First-principles data

Ca2Au3Ga4Al (space group P-4m2, No. 115), neutral interstitial O atom, 30 atoms per supercell, pure elements as reference
functional: WC
remark: doubtful: it includes the strain energy of another functional's geometry
E_form: -3.25 eV

Cu2PdSiTe4 (space group I-42m, No. 121), neutral Si vacancy, 32 atoms per supercell, pure elements as reference
functional: PET-OMat-S (machine-learned potential)
E_form: 1.17 eV

Mo2NiAl9 (space group P1, No. 1), neutral Al vacancy (site 4 of 5), 36 atoms per supercell, pure elements as reference
functional: MS-B86bl
remark: doubtful: it includes the strain energy of another functional's geometry
E_form: 1.80 eV

Sc3Cu6Ga5 (space group C2/m), neutral Cu vacancy (next to 5 Cu, 4 Ga and 2 Sc), 28-atom cell, from the pure elements
functional: HSE06
remark: doubtful: it includes the strain energy of another functional's geometry
E_form: 1.05 eV

CaLaSe2 (space group I41/amd, No. 141), neutral La on the Ca site, 32 atoms per supercell, pure elements as reference
functional: HSE06
remark: doubtful: it includes the strain energy of another functional's geometry
E_form: -0.23 eV

RbKAlF5 (space group Pmmm, No. 47), neutral K vacancy, 32 atoms per supercell, pure elements as reference
functional: r²SCAN+rVV10
E_form: 7.49 eV

MgAu8Ga2 (space group P-1, No. 2), neutral Ga on the Au site (site 4 of 4), 33 atoms per supercell, pure elements as reference
functional: LDA
remark: doubtful: it includes the strain energy of another functional's geometry
E_form: 0.10 eV

SrS2 (space group C2/c), neutral Sr vacancy, 24-atom cell, Sr-rich
functional: r2SCAN
E_form: 6.97 eV

Ba4GeP (space group Fddd, No. 70), neutral P vacancy, 24 atoms per supercell, pure elements as reference
functional: SevenNet-l3i5 (machine-learned potential)
E_form: 2.41 eV

La6BiAs3Te2 (space group P-1), neutral As vacancy (site 1 of 2), 36-atom cell, from the pure elements
functional: MACE-MPA-0 (machine-learned potential)
E_form: 3.95 eV

V4C3 (space group Cmmm, No. 65), neutral vanadium vacancy (5-fold site), 28-atom simulation cell, V-rich chemical potentials
functional: optB88-vdW
remark: doubtful: it includes the strain energy of another functional's geometry
E_form: 4.68 eV

CuTiGe (space group P63mc), neutral Cu-on-Ge antisite, 36-atom cell, from the pure elements
functional: PET-OMAD-S (machine-learned potential)
E_form: 1.24 eV

Ti2Pd2InSb (space group Fdd2, No. 43), neutral interstitial Pd, 24 atoms per supercell, pure elements as reference
functional: PBEsol
E_form: -0.14 eV

HfTiSnS6, neutral Ti on the Hf site in a sheet, 36 atoms per supercell, pure elements as reference
functional: MACE-MPA-0 (machine-learned potential)
remark: doubtful
E_form: 1.08 eV

Ag2ZnSnS2Te2 (space group Fmm2, No. 42), neutral Ag vacancy, 32 atoms per supercell, pure elements as reference
functional: r²SCAN+SOC
remark: doubtful: it includes the strain energy of another functional's geometry
E_form: 0.17 eV

TiNbMoAl5 (space group P4/mmm), neutral Al-on-Mo antisite, 32-atom cell, from the pure elements
functional: BEEF-vdW
E_form: -0.81 eV

HfMoN2 (space group P-6m2, No. 187), neutral N vacancy (next to 3 Hf and 3 Mo), 32 atoms per supercell, pure elements as reference
functional: PBEsol
E_form: 1.39 eV

Sr2PtNiO6 (space group R-3, No. 148), neutral Sr vacancy, 40 atoms per supercell, pure elements as reference
functional: optPBE-vdW
remark: doubtful: it includes the strain energy of another functional's geometry
E_form: 7.90 eV

LaAg5 (space group F-43m, No. 216), neutral Ag on the La site, 24-atom simulation cell, La-rich chemical potentials
functional: PET-OMAD-S (machine-learned potential)
E_form: 2.51 eV

AgAlGeS4 (space group I-4, No. 82), neutral Al vacancy, 35 atoms per supercell, pure elements as reference
functional: r²SCAN+D3(BJ)+SOC
remark: doubtful: it includes the strain energy of another functional's geometry
E_form: 6.55 eV

CaInCl3 (space group Cmcm, No. 63), neutral Cl vacancy (site 2 of 2), 30 atoms per supercell, pure elements as reference
functional: BEEF-vdW
remark: doubtful: it includes the strain energy of another functional's geometry
E_form: 4.12 eV

MgSn2O3 (space group Pmmn, No. 59), neutral Sn vacancy, 24 atoms per supercell, pure elements as reference
functional: LAK
remark: doubtful: it includes the strain energy of another functional's geometry
E_form: 2.10 eV

SrPt4ZnSb (space group P-1), neutral Zn vacancy, 42-atom cell, from the pure elements
functional: PET-OMat-S (machine-learned potential)
E_form: 1.31 eV

Cu4Al3 (space group R-3), neutral Cu-on-Al antisite, 28-atom cell, Al-rich
functional: r²SCAN+D3(BJ)-ATM
E_form: 0.32 eV